Calculated properties

Task: estimate the r2SCAN result for rhombohedral Au4Bi2Ca in No. 166.
Answer: density of electronic states g(E) within roughly 0.2 eV on either side of the Fermi level 0.339 states/eV per atom

Q: What does OFR2 give for monoclinic NbS6SnZr in No. 8?
A: The density of electronic states g(E) within roughly 0.2 eV on either side of the Fermi level is 0.320 states/eV per atom.

Q: What does optB88-vdW give for hexagonal CaGa2Rh3 in No. 191?
A: The density of electronic states g(E) within roughly 0.2 eV on either side of the Fermi level is 0.502 states/eV per atom.

Q: What does LDA give for V2WSiGe5 in P1 (-3.6% uniaxial strain along [010])?
A: The density of electronic states g(E) within roughly 0.2 eV on either side of the Fermi level is 0.517 states/eV per atom.

Task: estimate the r2SCAN-L result for trigonal Hf2N4Ta3 in No. 164.
Answer: density of electronic states g(E) within roughly 0.2 eV on either side of the Fermi level 0.311 states/eV per atom

Task: estimate the PBEsol result for orthorhombic AgCu in No. 51.
Answer: density of electronic states g(E) within roughly 0.2 eV on either side of the Fermi level 0.336 states/eV per atom, Hill shear modulus 29.32 GPa, Hill-averaged Young's modulus 82.08 GPa, Poisson's ratio (Voigt–Reuss–Hill average) 0.400, aggregate compressional wave velocity VP 4.162 km s⁻¹ and aggregate shear-wave velocity VS 1.703 km s⁻¹

Task: estimate the PBEsol result for hexagonal AuCNb2 in No. 194 (+3% (11-20) biaxial strain).
Answer: density of electronic states g(E) within roughly 0.2 eV on either side of the Fermi level 0.516 states/eV per atom, strain energy 26.77 meV/atom and average in-plane normal stress (+ tensile, − compressive) 9.736 GPa

Task: estimate the PBEsol result for orthorhombic Cu3InS6 in No. 65.
Answer: density of electronic states g(E) within roughly 0.2 eV on either side of the Fermi level 0.687 states/eV per atom

Q: What does AM05 give for orthorhombic B2MoNb in No. 38?
A: The density of electronic states g(E) within roughly 0.2 eV on either side of the Fermi level is 0.383 states/eV per atom and the mean carrier speed at the Fermi energy is 5.570 10⁵ m/s.

Task: estimate the r2SCAN result for trigonal Co4Mn3Pt3 in No. 156.
Answer: density of electronic states g(E) within roughly 0.2 eV on either side of the Fermi level 0.784 states/eV per atom, spin polarization around the Fermi energy 6.96 % and largest atomic spin magnetic moment 3.306 Bohr magnetons

Q: What does vdW-DF-cx give for SrPtGe3 in I4mm (-4.5% biaxial strain in the (001) plane, other dimensions held)?
A: The density of electronic states g(E) within roughly 0.2 eV on either side of the Fermi level is 0.281 states/eV per atom.

Q: What does PBEsol give for orthorhombic MgN5Zr4 in No. 71 (+3% (001) biaxial strain)?
A: The density of electronic states g(E) within roughly 0.2 eV on either side of the Fermi level is 0.258 states/eV per atom, the strain energy is 32.05 meV/atom and the average in-plane normal stress (+ tensile, − compressive) is 14.20 GPa.

Task: estimate the PBEsol result for orthorhombic Cd2Hg3S2Te3 in No. 44 (pressure: 4.5 GPa).
Answer: density of electronic states g(E) within roughly 0.2 eV on either side of the Fermi level 0.365 states/eV per atom

Task: estimate the r2SCAN result for tetragonal Pt3VZn2 in No. 123.
Answer: density of electronic states g(E) within roughly 0.2 eV on either side of the Fermi level 0.506 states/eV per atom

Task: estimate the PBEsol result for rhombohedral CuLaPdZn in No. 160 (-0.5% (0001) biaxial strain).
Answer: density of electronic states g(E) within roughly 0.2 eV on either side of the Fermi level 0.605 states/eV per atom, mean carrier speed at the Fermi energy 4.892 10⁵ m/s, strain energy 0.503 meV/atom and average in-plane normal stress (+ tensile, − compressive) -0.740 GPa

Task: estimate the LDA result for monoclinic AlNi3Pd2 in No. 12.
Answer: density of electronic states g(E) within roughly 0.2 eV on either side of the Fermi level 1.109 states/eV per atom

Q: What does LDA give for tetragonal AlCoCuRu in No. 99 (sheared by +1.5% between the [001] and [110] axes)?
A: The density of electronic states g(E) within roughly 0.2 eV on either side of the Fermi level is 1.241 states/eV per atom, the mean carrier speed at the Fermi energy is 2.504 10⁵ m/s, the spin polarization around the Fermi energy is -35.55 % and the largest atomic spin magnetic moment is 1.008 Bohr magnetons.

Task: estimate the PBEsol result for hexagonal AlYZn in No. 194 (remark: doubtful: the average over energy may be far from the value at the Fermi level itself, and can even change the other way).
Answer: density of electronic states g(E) within roughly 0.2 eV on either side of the Fermi level 0.612 states/eV per atom

Q: What does HSE06 give for Ti2Pt3Ni3 in Pmmm (remark: doubtful: the average over energy may be far from the value at the Fermi level itself, and can even change the other way)?
A: The density of electronic states g(E) within roughly 0.2 eV on either side of the Fermi level is 0.153 states/eV per atom.

Task: estimate the SCAN result for cubic Co3Si in No. 221.
Answer: density of electronic states g(E) within roughly 0.2 eV on either side of the Fermi level 0.608 states/eV per atom, mean carrier speed at the Fermi energy 3.413 10⁵ m/s, spin polarization around the Fermi energy -23.10 % and largest atomic spin magnetic moment 1.571 Bohr magnetons

Q: What does PBEsol give for orthorhombic Ag3Mo5 in No. 35?
A: The density of electronic states g(E) within roughly 0.2 eV on either side of the Fermi level is 0.705 states/eV per atom.

Q: What does r2SCAN give for cubic Cu7Rh in No. 225 (+1% (001) biaxial strain)?
A: The density of electronic states g(E) within roughly 0.2 eV on either side of the Fermi level is 0.431 states/eV per atom, the strain energy is 0.911 meV/atom and the average in-plane normal stress (+ tensile, − compressive) is 1.222 GPa.

Task: estimate the PBEsol result for Ti4N3SO in Cm.
Answer: density of electronic states g(E) within roughly 0.2 eV on either side of the Fermi level 0.394 states/eV per atom

Q: What does PBEsol give for rhombohedral AuPd in No. 166 (+1.5% (11-20) biaxial strain)?
A: The density of electronic states g(E) within roughly 0.2 eV on either side of the Fermi level is 0.690 states/eV per atom, the mean carrier speed at the Fermi energy is 4.983 10⁵ m/s, the strain energy is 5.857 meV/atom and the average in-plane normal stress (+ tensile, − compressive) is 3.917 GPa.